Simulation summary

Crystal, Space group, System, Theory, Remark, Result
trigonal intermetallic Cs3Rb3Bi2, P3m1, -, r2SCAN, -, second-order elastic constant C33 20.10 GPa; second-order elastic constant C44 3.44 GPa; Poisson's ratio ν_H in the Hill approximation 0.286; longitudinal wave speed c_L in a polycrystal 1.974 km s⁻¹; shear sound speed (polycrystalline) 1.081 km s⁻¹; Debye characteristic temperature from elastic data 94.25 K
orthorhombic Zr3SiO, Cmcm, -, HSE12s, -, DOS within ~0.2 eV of E_F 0.276 states/eV per atom
monoclinic hafnium niobium titanium carbide Hf3Nb3TiC7, Cm, "neutral V_Nb (site 2 of 3), simulation box of 42 atoms", HSE06, -, DOS within ~0.4 eV of E_F 0.180 states/eV per atom
RhPd, P3m1, "(11-20) surface, 8.1 Å film", r2SCAN, -, DOS within ~0.2 eV of E_F 1.584 states/eV per atom
trigonal GaIn7Te3Se5, P3m1, -, HSE06+D3(BJ), -, computed width of the largest electronic gap close to E_F 0.681 eV; computed energy gap between occupied and unoccupied states 0.681 eV
Sr2Au4ZnSi3, C222, "Ge substituting for Si (5-fold site), 1 in 9", SOGGA11, -, DOS within ~0.4 eV of E_F 0.389 states/eV per atom
orthorhombic intermetallic RuPtNi3Al3, Amm2, -, SOGGA, -, computed band gap E_g 0.00 eV
tetragonal intermetallic Zr5AgIn4, P4/mmm, -, mBEEF, doubtful: it includes the strain energy of another functional's geometry, heat of formation -0.40 eV atom⁻¹
orthorhombic calcium zinc aluminum silicide CaZn2AlSi, Imm2, -, PET-OMat-S (machine-learned potential), -, incompressibility 64 GPa
Pt8Te7Se, R3m, -, rev-vdW-DF2, -, mean atomic volume 22.8 Å³ per atom
trigonal lanthanum silver cadmium phosphide LaAgCdP2, P3m1, "Mg_Ag, 1-in-9 replacement", PBEsol, doubtful, ΔE_sub -0.53 eV
monoclinic calcium lanthanum silver selenide CaLaAgSe3, P2_1/m, "(001) slab, slab thickness = 17.9 Å", PBEsol, -, surface energy σ 0.37 J/m^2
Co7Ni2Cu, P3m1, "Pd substituting for Ni (site 2 of 2), 25% Pd", r2SCAN, -, DOS within ~0.4 eV of E_F 0.724 states/eV per atom; spin polarization P close to the Fermi level -62.42 %; net spin magnetic moment per cell 27.48 Bohr magnetons; maximum atom-resolved spin moment 1.946 Bohr magnetons
tetragonal cadmium zinc oxide CdZnO2, I-42d, "Ga_Zn, 1-in-8 replacement", HSE06, doubtful: it includes the strain energy of another functional's geometry, ΔE_sub -1.03 eV
monoclinic intermetallic Sr3Au2Ga4, C2/m, "(110) slab, slab thickness = 8.3 Å", SCAN+rVV10, -, DOS within ~0.2 eV of E_F 0.607 states/eV per atom
monoclinic ScLaH2I4, C2/m, -, B3LYP, -, computed band gap E_g 3.68 eV